Task: estimate the r²SCAN result for trigonal PdPt4Ag5F2 (P-3m1, No. 164).
Answer: formation energy -0.38 eV/atom

Q: What does HSEsol give for orthorhombic Cs7NaPt4Br8Cl16 (Cmm2, No. 35)?
A: The formation energy is -1.32 eV/atom.

Q: What does r²SCAN give for rhombohedral Zr3C2Bi2 (R-3m, No. 166)?
A: The formation energy is -0.79 eV/atom.

Task: estimate the r²SCAN result for Ti3SiC (Cmcm).
Answer: formation energy -0.87 eV/atom